BaZn(CO3)F2 (space group P63/m); r2SCAN meta-GGA; formation energy from the elements -2.6 eV per atom
Ba3Sc(CO3)F7 (space group Cmcm); HSE06 hybrid DFT; formation energy from the elements -3.5 eV per atom
TiP-type HfAs (space group P63/mmc); r2SCAN meta-GGA; formation energy from the elements -1.2 eV per atom
CrO (space group P42/mmc); r2SCAN meta-GGA; formation energy from the elements -1.9 eV per atom
In3Sn (space group C2/m); r2SCAN meta-GGA; formation energy from the elements 0.1 eV per atom
Ba2YTaO6 (space group I4/m); r2SCAN meta-GGA; formation energy from the elements -3.5 eV per atom
AgIn (space group Pnma); r2SCAN meta-GGA; formation energy from the elements 0.0 eV per atom
Ba3ZnB5O10(PO4) (space group Pmn21); r2SCAN meta-GGA; formation energy from the elements -2.8 eV per atom